Computed values

Within r2SCAN, ScCoBC (space group #26) is found to have a calculated density of 4.771 g/cm3, an average nearest-neighbor distance ⟨d$_{NN}$⟩ of 1.822 angstrom, an a-axis length of 3.346 angstrom, a unit cell dimension b of 4.595 angstrom and a c of 17.21 angstrom.

SnGeO$_3$ (space group #11) was studied in LC-ωPBE, where its calculated minimum direct band gap equals 8.320 eV.

LaCoBi$_2$ (space group #129) was studied in PBEsol, where its calculated density equals 10.19 g/cm3, its average nearest-neighbor distance ⟨d$_{NN}$⟩ equals 2.915 angstrom, its a-axis length equals 4.523 angstrom, its c equals 9.813 angstrom and its average distance from the Bi site to its first coordination shell equals 3.110 angstrom.

Within PBEsol+SOC, Fe$_2$MnPd (space group #225) (P = 10 GPa) is found to have a calculated energy gap of 0.0 eV.

Within TASK, LaY$_2$Co$_4$Ga$_2$ (space group #12) is found to have a spin polarization near the Fermi level of -33.14 % and a highest spin moment of any atom of 1.639 Bohr magnetons.

Al$_7$P$_6$Sb (space group #8) was studied in MS2 (remark: doubtful), where its average electron effective mass equals 0.33 mₑ.

Within r2SCAN, D019 Ni$_3$Sn is found to have a D(E) averaged from about 0.2 eV below to about 0.2 eV above E$_F$ of 0.585 states/eV per atom.

Within PBEsol, Na$_2$LaScTe$_4$ (space group #10) (remark: without LO-TO splitting) is found to have a maximum zone-center phonon frequency (no LO-TO splitting) of 209 1/cm.

TlPrS$_2$ (space group #166) was studied in MACE-MPA-0 (machine-learned potential), where its lowest ω$_{opt}$(Γ) (< 0 if imaginary) equals 39.04 1/cm.

CrFe$_5$Zn$_2$ (space group #139) was studied in PBEsol+SOC (remark: doubtful), where its net spin moment equals 0.6 Bohr magnetons per atom.

Within LAK, Ti$_4$Mn$_3$Fe (space group #123) is found to have a calculated energy gap of 0.0 eV.

Ca2SnTe5 (space group Cm) (on the lattice of Ba2SnTe5) was studied in r2SCAN, where its D(E) averaged from about 0.2 eV below to about 0.2 eV above E$_F$ equals 0.076 states/eV per atom.